Calculations on a surface Hf atom (bonded to 7 O; 1.6 Å below the adsorbate-free surface's top heavy atom) beside intact adsorbed aniline on (-111)-oriented monoclinic HfO₂ after surface hydroxylation (2.3 × 10¹⁴ terminal and 2.3 × 10¹⁴ bridging OH groups/cm²) (adsorbed at an areal density of 0.76/nm²) with HSE06 ΔSCF on r²SCAN+rVV10 geometries (remark: its lab check passed, but had no case like this; its calibration, in a metal, may not carry over; less sure for a transition metal in a compound) yield a Hf 4f7/2 core-electron binding energy (CEBE) from the adsorbate-free substrate's vacuum level on a scale anchored to one measured line of 21.63 eV.